{"formula": "the reaction SiH2Cl2* → SiH2Cl* + Cl* on Ni/Si-terminated NiSi(111) precovered with 6.9 Cl per nm²", "case": "1.16 nm² cell", "xc": "optB88-vdW//rev-vdW-DF2", "remark": "the same calculation in rev-vdW-DF2 missed its lab check on clean surfaces' barriers; the layer rearranges into a higher form than its reference, and a lower one may exist", "reverse activation energy relative to the separately adsorbed products [eV]": 1.19}